Computed values

At the PBEsol level, tetragonal hafnium thorium chloride HfThCl8 (I-4m2, #119) shows a conduction-band effective mass of 1.94 m_0.

At the PBEsol level, monoclinic barium strontium lead telluride Ba2SrPbTe4 (P2/m, #10) (remark: doubtful) shows a conduction-band effective mass of 0.39 m_0.